First-principles data

Calculations on an O atom (in Cl2HOTi; bonded to H and Ti, and to Ti of the surface) of the adsorbed product of the step O-TiCl3* + H2O → O-TiCl2(OH)* + HCl (earlier: TiCl4 binds at O-H and loses Cl as HCl) on hydroxylated anatase TiO2(001) slab with 4.7 terminally bound OH per nm² of surface (0.78 nm⁻² coverage) with PBEsol ΔSCF on r2SCAN+rVV10 geometries (remark: not checked against measurements; the real surface's full reconstruction is left out; the product may have lower forms) yield an EB(O 1s) − EB(O 1s of O bonded to 2 H in gas-phase H2O) of -2.60 eV.

With r2SCAN+rVV10 on rev-vdW-DF2 geometries, we obtain for an ordered monolayer of the sulfonic acid C12H26O3S (R-SO3H → RSO3* + H*, R = dodecyl, H* on a surface anion) on bare rutile SnO2(110) (3.11 molecules per nm², 2 per cell) (remark: this kind of calculation missed its lab check; sensitive to the slab's thickness; such changes were mostly too negative) a ΔWF upon coating (vacuum-level offset, band bending not included) of -1.52 eV.